Calculated properties

Within PET-OMAD-S (machine-learned potential), Pb2SnSTe2 in P-3m1 is found to have an elastic constant C44 of 43.12 GPa, a Poisson's ratio from the Hill-averaged bulk and shear moduli of 0.293, a speed of sound (longitudinal, polycrystalline) of 3.176 km/s, a polycrystalline shear wave velocity of 1.720 km/s and a Debye temperature derived from elastic moduli of 183.9 K. bcc Na (at 8 gigapascals) was studied in DFT (LDA), where its elastic constant C44 equals 13.51 GPa and its Poisson's ratio from the Hill-averaged bulk and shear moduli equals 0.415. When Na (Im-3m) at ambient pressure is measured, the Poisson's ratio is 0.34. When Na (cubic, Im-3m) at ambient pressure is measured, the C44 is 4.2 GPa (single crystal, 298 K, adiabatic). Within PET-OMat-S (machine-learned potential), intermetallic RuCuAl2 in P4/mmm is found to have an elastic constant C44 of 99.36 GPa, a Poisson's ratio from the Hill-averaged bulk and shear moduli of 0.263, a speed of sound (longitudinal, polycrystalline) of 6.309 km/s, a polycrystalline shear wave velocity of 3.576 km/s and a Debye temperature derived from elastic moduli of 498.2 K. ZrVWC2 in R3m was studied in PET-OMat-S (machine-learned potential), where its elastic constant C44 equals 103.9 GPa, its Poisson's ratio from the Hill-averaged bulk and shear moduli equals 0.275, its speed of sound (longitudinal, polycrystalline) equals 6.293 km/s, its polycrystalline shear wave velocity equals 3.504 km/s and its Debye temperature derived from elastic moduli equals 503.4 K. intermetallic PtCuAl in P3m1 was studied in SevenNet-0 (machine-learned potential), where its elastic constant C44 equals 27.85 GPa, its Poisson's ratio from the Hill-averaged bulk and shear moduli equals 0.408, its speed of sound (longitudinal, polycrystalline) equals 4.178 km/s, its polycrystalline shear wave velocity equals 1.649 km/s and its Debye temperature derived from elastic moduli equals 229.1 K. In2AlP2As in I-4m2 was studied in GFN1-xTB (tight binding), where its elastic constant C44 equals 26.47 GPa, its Poisson's ratio from the Hill-averaged bulk and shear moduli equals 0.345, its Vickers hardness predicted by an empirical model equals 3.431 GPa, its speed of sound (longitudinal, polycrystalline) equals 4.669 km/s, its polycrystalline shear wave velocity equals 2.273 km/s and its Debye temperature derived from elastic moduli equals 260.9 K. Within PET-OMAD-S (machine-learned potential), chalcopyrite LiAlTe2 is found to have an elastic constant C44 of 16.79 GPa, a Poisson's ratio from the Hill-averaged bulk and shear moduli of 0.330, a speed of sound (longitudinal, polycrystalline) of 3.269 km/s, a polycrystalline shear wave velocity of 1.646 km/s and a Debye temperature derived from elastic moduli of 178.0 K. Pd in Fm-3m was studied in rVV10, where its elastic constant C44 equals 61.24 GPa, its direction-averaged Drude plasma frequency equals 6.828 eV, its ρ_0λ averaged over transport directions equals 4.502 10⁻¹⁶ Ω m², its Poisson's ratio from the Hill-averaged bulk and shear moduli equals 0.385, its speed of sound (longitudinal, polycrystalline) equals 4.381 km/s and its polycrystalline shear wave velocity equals 1.892 km/s. In the lab, it shows a C44 of 71.6 GPa (fcc), a plasma energy of 5.5 eV, a Poisson's ratio of 0.394 (fcc, 298 K, annealed), a longitudinal speed of sound of 4.68 km/s and a transverse speed of sound of 1900 m/s (fcc).